Calculations on a surface Ir atom (bonded to 9 Ir, and to Si of the adsorbate; 0.1 Å above the adsorbate-free surface's top heavy atom) beside intact adsorbed SiBr4 on pristine iridium (111) substrate (coverage 0.98 × 10¹⁴ cm⁻²) with r2SCAN on r2SCAN+rVV10 geometries (remark: at best metastable, as a reacted form is lower) yield a Bader charge on Ir in the ground state of -0.35 e and a Q_Bader of Ir (final state, incl. core-hole charge) of -0.49 e.